First-principles data

Formula; Symmetry; System; Functional; Remark; Result
Ir; Fm-3m; under a constant hydrostatic pressure of 8 GPa, in shear on (111) along [11-2], other stresses relaxed, stress and strain counted from the hydrostatic state; RPBE; "not checked against measurements; in r2SCAN an instability sets in before the peak"; "ideal shear strength (first peak of the true stress) 19.4 GPa; engineering shear strain at the peak stress 15.2 %"
gaseous [Al(NMe2)3]2; -; name: tris(dimethylamido)aluminium dimer; binary-encounter-Bethe (BEB) theory on Hartree-Fock orbitals with an ωB97M-V threshold; not checked against measurements; "peak total electron-impact ionization cross section 50.9 Å²; electron energy at the peak of the ionization cross section 76 eV"
amorphous oxide of Ga and Zn in the atomic ratio 1:5; -; "Zn atom (bonded to 4 O; to 3 O without the defect; 3.63 Å from the defect) at an O vacancy holding one H (charge -1; as H on metal; the missing O was bonded to 4 Zn; nearest metals Zn at 1.8 Å, Zn at 1.8 Å, Zn at 2.2 Å, Zn at 2.7 Å and Zn at 3.3 Å)"; DFT-r2SCAN; "not checked against measurements; a learned potential made the glass; metals trap two of the electrons, and in HSE06 such forms are almost never as stable as charge +1; without the cell's charged background, about 0.2 eV higher per unit of positive charge; with the core hole its sign may differ"; "initial-state Zn 1s binding-energy shift (relative to its element's mean in the defect-free film) 0.06 eV; initial-state Zn 1s binding-energy shift (relative to the same atom without the defect) -0.49 eV"
a 5-layer stack of WS2 in AbA BcB CbC BaB AcA stacking; -; sites lettered from the bottom, anions in capitals; rev-vdW-DF2 with spin-orbit coupling; not checked against measurements; computed band gap 0.97 eV
Ga2O3 in the amorphous state; -; "O atom (bonded to 3 Ga; 2.53 Å from the defect) at an O vacancy (charge +2; the missing O was bonded to 3 Ga; nearest metals Ga at 2.4 Å, Ga at 2.5 Å, Ga at 2.6 Å, Ga at 3.5 Å and Ga at 3.5 Å)"; DFT-r2SCAN; "not checked against measurements; a learned potential made the glass; includes a lasting rearrangement of the glass; without the cell's charged background, about 0.2 eV higher per unit of positive charge; with the core hole its sign may differ"; "initial-state O 1s binding-energy shift (relative to its element's mean in the defect-free film) 0.48 eV; initial-state O 1s binding-energy shift (relative to the same atom without the defect) 0.39 eV"
Al(C2H5)2 on Al/Co-terminated CoAl(110); -; -; rev-vdW-DF2; -; "net Bader charge on the adsorbate 0.62 e; work function change on adsorption (one adsorbate per 0.91 nm²) -0.61 eV; highest harmonic wavenumber of the adsorbate 2982 cm-1"
gaseous SeO2(OH)2; -; name: dihydroxodioxoselenium; ωB97M-V//ωB97X-D3(BJ); not checked against measurements; "vertical ionization energy 12.09 eV; adiabatic ionization energy 11.29 eV; vertical electron affinity 0.02 eV; adiabatic electron affinity 1.78 eV; anion vertical detachment energy 3.87 eV"
3-layer stack of α-In2Se3 (fourfold side down) in AbBcA BcCaB CaAbC stacking; -; sites lettered from the bottom, anions in capitals; DFT (LDA); "not checked against measurements; rough, as the gap is nearly or fully closed"; "electrostatic potential step (vacuum above minus below) -2503.0 mV; out-of-plane 2D polarization (positive upward) -22.162 pC/m"
surface reaction CH2C_ads → CH2_ads + C_ads at the Si-terminated (10-12) surface of TaSi2; -; -; optB88-vdW//rev-vdW-DF2; the same calculation in rev-vdW-DF2 missed its lab check; activation barrier from the adsorbed reactant 1.07 eV
HCl adsorbed on bare zinc-blende ZnS(110); -; coverage 0.82 per nm², intact; HSE06-D3//r2SCAN+rVV10; the same calculation in r2SCAN+rVV10 missed its lab check; adsorption energy (negative if bound) -0.60 eV
gas-phase reaction MoOCl4 + Si(OH)2(OSiH3)2 → MoO(OSi(OH)(OSiH3)2)Cl3 + HCl; -; "second reactant: a molecular model of a geminal silanol; surface modeled: silica"; PW6B95-D3(BJ)//ωB97X-D3(BJ); "not checked against measurements; the new group bends back onto the metal, which a surface may not allow"; reaction enthalpy at 298 K -41.5 kJ/mol
LuCoGa5; P4/mmm; r2SCAN structure; HSE06 + Boltzmann transport with a constant mean free path; "the same calculation in r2SCAN missed its lab check; the mean Hall coefficient's sign depends on the scattering that is assumed"; "ordinary weak-field Hall coefficient at 295 K (negative if electron-like) (field along a) 2.92 ×10⁻¹⁰ m³/C; ordinary weak-field Hall coefficient at 295 K (negative if electron-like) (field along c) -2.26 ×10⁻¹⁰ m³/C; ordinary weak-field Hall coefficient at 295 K (negative if electron-like) (averaged over directions) 1.20 ×10⁻¹⁰ m³/C"
Pca2₁ HfO2 with Gd on 12.5% and Ta on 12.5% of the cation sites; -; stress-free, one quasi-random Hf24Gd4Ta4O64 cell, uniform polarization reversal with oxygen crossing the cation planes, through Pbcm; HSE06 on r2SCAN+rVV10 geometries; not checked against measurements; switching barrier 167.8 meV per formula unit
W5Si3; I4/mcm; jump of one host Si atom into a neighboring Si vacancy, 3.33 Å jump with fractional vector -0.16, -0.16, -0.5, from the 8h Si site to an equivalent one; DFT-PBEsol; not checked against measurements; energy barrier 2.74 eV
isolated Co adatom on a pseudomorphic Ti monolayer on Ta(110); -; -; DFT-PBEsol; "the program warned about an electronic state; functionals disagree on its spin; the added element's arrangement is assumed"; energy change on exchange with a surface atom -0.590 eV
fluorine-passivated α-Al2O3(0001) with 15.3 fluorine atoms per nm²; -; "ligand transfer F* + AlCl(CH3)2 → Cl* + AlF(CH3)2, which hands Cl to a top Al atom (originally bonded to 3 O and 3 F; already with 2 Cl in place of as many F), 1.37 nm² cell"; r2SCAN+rVV10; "not checked against measurements; a state may be metastable"; reaction energy (from the separated reactants to the separated products, in the surface's lowest form found) 1.22 eV